Simulation summary

Within r2SCAN+rVV10, an N atom (in C6H20N3Sn, which has no bond to the surface; bonded to 2 C and Sn) of reacted Sn(NMe2)4 (split into C6H20N3Sn (with H2 from the slab, with no bond to the surface) and C2H7N (with H from the slab, with no bond to the surface)) on O-terminated TiN(111) (1 ML of O on the sites of the next N layer, with H on one third of the O atoms) (adsorbate coverage of 1.08 per nm²) (remark: an idealized termination; other products may be lower) is found to have a shortest bond length N-C of 1.44 Å, a longest bond length N-C of 1.45 Å, a bond length N-Sn of 2.08 Å and a height above the adsorbate-free surface's top heavy atom of 4.9 Å. A Si atom (bonded to 3 O and C) of gaseous trimethoxy(methyl)silane (SiMe(OMe)3) (molecule in vacuo) was studied in r2SCAN ΔSCF on r2SCAN+rVV10 geometries, where its core-level Si 2p3/2 binding energy (from the vacuum level, calibrated to one measured line) equals 107.31 eV, its core-level Si 2p3/2 binding-energy shift (relative to Si bonded to 4 H in gaseous SiH4) equals 0.21 eV, its initial-state part of the Si 2p3/2 shift (relative to Si bonded to 4 H in gaseous SiH4) equals 0.39 eV and its final-state (screening) part of the Si 2p3/2 shift (relative to Si bonded to 4 H in gaseous SiH4) equals -0.18 eV. The reaction SiH3(NiPr2) → SiH3* + NiPr2* (SiH3(NiPr2) = (diisopropylamino)silane) on bare Mo(110) slab (at a gas pressure of 10 Pa, in a 1.12 nm² simulation cell) was studied in transition-state theory on r2SCAN+rVV10 (remark: this method missed its lab check on sticking probabilities; the product can fall back, so it assumes a further step that takes 1 s; with estimated vibrations), where its log10 of the net rate per site in s⁻¹, ignoring competing reactions (150 °C) equals 0.3, its log10 of the net rate per site in s⁻¹, ignoring competing reactions (250 °C) equals 0.2, its log10 of the net rate per site in s⁻¹, ignoring competing reactions (350 °C) equals 0.1 and its log10 of the net rate per site in s⁻¹, ignoring competing reactions (450 °C) equals 0.1. Within r2SCAN+rVV10, one H2O molecule in OSG network (SiCOH) of composition Si30C10O55H30 with a third as many CH3 groups as silicon atoms (site of lowest insertion energy in one supercell, nearest atom of the unperturbed glass 2.47 Å from its center, tightest contact H–O 1.90 Å, thermal motion neglected) (remark: the glass is a bond-switching model) is found to have a harmonic wavenumber of the guest with the glass held still (highest mode) of 3780 cm-1, a harmonic wavenumber of the guest with the glass held still (2nd highest mode) of 3680 cm-1, a harmonic wavenumber of the guest with the glass held still (3rd highest mode) of 1640 cm-1, a harmonic wavenumber of the guest with the glass held still (4th highest mode) of 510 cm-1, a harmonic wavenumber of the guest with the glass held still (5th highest mode) of 390 cm-1 and a harmonic wavenumber of the guest with the glass held still (6th highest mode) of 370 cm-1. Within HISS, Se on a lattice site in diamond-cubic Ge (μ_tot(q = +2) = 0 μB, μ_tot(q = +1) = 1 μB) (remark: such barriers missed their lab check, and real ones can be far lower) is found to have a classical capture barrier from the configuration-coordinate curves (hole capture at charge +1) of 2.02 eV and a Marcus capture barrier (hole capture at charge +1) of 2.09 eV. Ru-on-Ru(0001) thermal ALD (pulse sequence: Ru(acac)3, O2, CH3OH) (doses: 10 Pa for 2 s then 100 Pa for 10 s then 100 Pa for 10 s, with 5 s purges, acac: acetylacetonate) was studied in a mean-field microkinetic model on rev-vdW-DF2 (worse than guessing on published processes) (remark: this model missed its lab check; the model has no sink for the precursor's carbon, so any that stays limits growth; no sign that the precursor is stable; the precursor may go on decomposing, so the real window may end far lower; the film may be impure), where its highest temperature of the ALD window (scanned from 50 to 400 °C) equals 400 °C. Within transition-state theory on optB88-vdW//r2SCAN+rVV10, the reaction O-H* + Mo(MeCp)(CO)2(NO) → O-Mo(CO)2(NO)* + MeCpH (Mo(MeCp)(CO)2(NO) = dicarbonyl(methylcyclopentadienyl)(nitrosyl)molybdenum) at a full inhibitor layer of acetic acid (bound by AcOH + OH* → C2H3O2* + H2O; 5.4 per nm²), less one molecule per cell, on amorphous Al2O3 with 7.2 OH per nm² (1.11 nm² cell, gas at 10 Pa) (remark: not checked against measurements; a higher saddle may lie on the way; an unconfirmed saddle; one patch of a glass that a learned potential made; the reference layer relaxed to a lower form; the slab has a lower form; with estimated vibrations) is found to have a log10 of the rate constant of the reaction from the adsorbed state in s⁻¹ (250 °C) of -15.0. Within r2SCAN on r2SCAN+rVV10 geometries, a surface Ga atom (bonded to 4 O, and to N of the adsorbate; 2.0 Å below the adsorbate-free surface's top heavy atom) beside intact adsorbed Zr(NMe2)4 on bare non-crystalline InGaZnO4 (adsorbate coverage of 0.86 per nm²) (remark: one small patch, and a learned potential made the glass; partly dissociated, with a bond stretched by over 18%) is found to have a Bader charge of Ga (ground state) of 1.90 e and a Bader charge of Ga (with the core hole, counting its charge) of 2.27 e. atomic Cl adsorbed on α-quartz SiO2(10-10) with 7.6 vicinal silanols per nm² (coverage 0.76 per nm²) was studied in HSE06-D3//r2SCAN+rVV10 (remark: the same calculation in r2SCAN+rVV10 missed its lab check), where its adsorption energy (negative if bound) equals -0.36 eV and its adsorption energy (against half a free Cl2 molecule) equals 0.95 eV. gaseous BH2Br (10 Pa diluted in 100 Pa N2) was studied in unimolecular rate theory on r2SCAN-D4//PBE0-D3(BJ) (remark: the same calculation in ωB97M-V missed its lab check on main-group rates; the program warned about an electronic state), where its log10 of the total one-step unimolecular decomposition rate in s⁻¹ (100 °C) equals -39.3, its log10 of the total one-step unimolecular decomposition rate in s⁻¹ (200 °C) equals -28.6, its log10 of the total one-step unimolecular decomposition rate in s⁻¹ (300 °C) equals -21.7 and its log10 of the total one-step unimolecular decomposition rate in s⁻¹ (400 °C) equals -16.8. A Zn atom (bonded to 4 O at 1.87 to 1.97 Å) in amorphous Ga-Zn oxide (Ga:Zn = 1:1) (defect-free, quenched sample 1) was studied in LAK on r2SCAN geometries (remark: such values missed their lab check; a learned potential made the glass), where its quadrupole coupling C_Q of ⁶⁷Zn equals -19.0 MHz. gaseous Rh(C4H6) (name: (butadiene)rhodium) was studied in binary-encounter-Bethe (BEB) theory on Hartree-Fock orbitals with an ωB97M-V threshold (remark: not checked against measurements; Hartree-Fock's electronic state may differ from DFT's), where its electron-impact ionization rate coefficient (Maxwellian electrons, kT = 2 eV) equals 1.2e-15 m³/s, its electron-impact ionization rate coefficient (Maxwellian electrons, kT = 3 eV) equals 6.2e-15 m³/s, its electron-impact ionization rate coefficient (Maxwellian electrons, kT = 5 eV) equals 2.9e-14 m³/s and its electron-impact ionization rate coefficient (Maxwellian electrons, kT = 10 eV) equals 1.3e-13 m³/s. Within PBEsol + Boltzmann transport, L12 PdCu3 (Pm-3m) (remark: the same calculation in r2SCAN missed its lab check) is found to have an electron mean free path at 295 K, as ρλ over the phonon-limited resistivity of 30.6 nm and a current-weighted electron mean free path at 295 K of 33.3 nm. Within BEEF-vdW on rev-vdW-DF2 geometries, an ordered monolayer of the silanetriol C2H8O3Si (O-H* + R-Si(OH)3 → O-Si(OH)2R* + H2O, R = ethyl) on OH/NH-terminated β-Si3N4(0001) (6.0 and 6.0 nm⁻², respectively) (remark: not checked against measurements; the silanes aren't cross-linked; a small difference, which magnifies errors) is found to have a reaction energy per added molecule (on going from 2.00 to 4.00 per nm², negative if favourable) of -0.1 eV. Within RPBE//rev-vdW-DF2, ScCl (R-3m) (remark: open d shells are described poorly without a U; only collinear orders in a small cell were searched) is found to have a net magnetic moment per formula unit of 0.75 μB and a largest atomic moment of 0.77 μB. the N-terminated rock-salt TiN(111) / fcc Rh(111) junction (listed from the bottom up, matched at 7:9 surface cells, strained by up to 0.9%, each crystal's close-packed rows turned from the last one's by 19°) was studied in LAK + Landauer transport (remark: the same calculation in r2SCAN missed its lab check on sharp joins of pure metals; an idealized interface), where its specific resistance equals 1.54 fΩ m², its mean electron reflection probability (incident from the lower TiN) equals 64.8 %, its mean electron reflection probability (incident from the upper Rh) equals 79.2 % and its Landauer conductance per area equals 0.4671 ×10¹⁵ S/m².